First-principles data

Compound & Space group & Method & Result \\
\hline
Ba2Sc2O5 & Pnma & DFT-r2SCAN & bandgap pressure coefficient α$_P$ -9.3 meV/GPa; computed slope of E$_g$ versus the natural logarithm of volume 1.00 eV; computed a$_V$ (lowest direct gap) 1.00 eV; inverse volume compressibility 108 GPa \\
ScCu$_2$Zn$_9$ & P6/mmm & DFT-r2SCAN & absorption cross section per unit volume of a small sphere in water from 400 to 700 nm 10 μm²/μm³; absorption cross section per unit volume of a small sphere in water from 700 to 1350 nm 3.5 μm²/μm³ \\
IrAuIn$_4$ & P4/mmm & DFT-r2SCAN & real part of the dielectric function at 633 nm -7.8; imaginary permittivity ε″ at 633 nm 8.7 \\
La4Pt3Te & P63/mmc & DFT-r2SCAN & electric field gradient V$_{zz}$ at Te 6.06 ×10²¹ V/m²; η$_Q$(Te) 0.00 \\
Mg$_2$Pd$_3$Ga & Cmmm & DFT-r2SCAN & bare plasma frequency ω$_{pl}$ 6.76 eV; v$_F$,rms 8.48 ×10⁵ m/s; resistivity–mean free path product (ρλ) 9.48 ×10⁻¹⁶ Ω m²; smallest intraband plasma frequency 6.53 eV; ħω_p (max) 6.92 eV; best-axis ρλ 8.97 ×10⁻¹⁶ Ω m² \\
C$_{10}$H$_{10}$CdI$_2$N$_{10}$ & P-1 & r2SCAN+rVV10 & N–H nearest-neighbor distance 1.01 Å; C–H nearest-neighbor distance 1.08 Å; C–N nearest-neighbor distance 1.32 Å; nearest-neighbour spacing d(N–N) 1.36 Å; Cd–N nearest-neighbor distance 2.25 Å; Cd–I nearest-neighbor distance 2.73 Å \\
PdCu$_{12}$Au$_3$ & P4/mmm & DFT-r2SCAN & Pd 4d PDOS per atom integrated over occupied states 9.5; normalized first moment of the occupied Pd 4d projected density of states about E$_F$ -3.17 eV; Cu 3d PDOS per atom integrated over occupied states 9.8; normalized first moment of the occupied Cu 3d projected density of states about E$_F$ -2.70 eV; Au 5d PDOS per atom integrated over occupied states 9.7; normalized first moment of the occupied Au 5d projected density of states about E$_F$ -5.28 eV \\
Ba2CuAu2 & C2/m & DFT-r2SCAN & average net Bader charge per Ba atom 1.25 e; average net Bader charge per Cu atom -0.30 e; average net Bader charge per Au atom -1.10 e \\
Mg$_4$NiCu & P4/mcc & DFT-r2SCAN & Ni 3d PDOS per atom integrated over occupied states 9.1; normalized first moment of the occupied Ni 3d projected density of states about E$_F$ -1.61 eV; Cu 3d PDOS per atom integrated over occupied states 9.9; normalized first moment of the occupied Cu 3d projected density of states about E$_F$ -3.30 eV \\
Zr2TaRu5B2 & P4/mbm & DFT-r2SCAN & average net Bader charge per Zr atom 1.72 e; average net Bader charge per Ta atom 1.25 e; average net Bader charge per Ru atom -0.79 e; average net Bader charge per B atom -0.36 e \\
cubic ZrC & - & DFT-r2SCAN & average Bader volume of Zr 11.5 Å3; average Bader volume of C 14.6 Å3 \\
CaAgScTe3 & P21/m & r2SCAN+rVV10 shifted to the HSE06 gap & long-wavelength refractive index 3.09; optical permittivity ε$_{opt}$ 9.56; refractive index at 589 nm 3.74; birefringence Δn at long wavelengths 0.088; 589 nm birefringence 0.190; threshold energy for direct absorption of 1 per micrometer 1.38 eV \\